DFT results

optB88-vdW//rev-vdW-DF2 predicts that the reaction ZrCp2Cl2* + AlH3* → ZrCp2Cl* + AlH3Cl* on Al-terminated D023-ZrAl3(110) (remark: the same calculation in rev-vdW-DF2 missed its lab check) has an E$_{act}$ vs. separately adsorbed reactants of 0.63 eV. optB88-vdW//rev-vdW-DF2 predicts that the reaction (Cp)* + O* → cyclo[CCHCHCHCH]* + OH* on Ir(100) (remark: the same calculation in rev-vdW-DF2 missed its lab check) has an E$_{act}$ vs. separately adsorbed reactants of 1.14 eV. rev-vdW-DF2 gives the reaction Al(CH3)3* + CuI* → Al(CH3)3I* + Cu* on Al/Cu-terminated η2-CuAl(001) (axes b < c < a) (remark: this method missed its lab check; further bonds break past the saddle) an E$_{act}$ vs. separately adsorbed reactants of 1.11 eV. rev-vdW-DF2 gives the surface step NH$_3$* + F* ⟶ NH$_2$* + HF* on Ni$_2$Al$_3$(10$\bar{1}$1) terminated by Al (remark: this method missed its lab check; a lower minimum lies just before the saddle) an E$_{act}$ vs. separately adsorbed reactants of 1.49 eV.